ScVPd₁₄ (P4/mmm), neutral missing Pd atom (site 2 of 5), 32-atom supercell / DFT (r2SCAN) / mean radial displacement of the defect's first coordination shell (positive outward) -0.028 angstrom / maximum atomic displacement in the host lattice 0.035 angstrom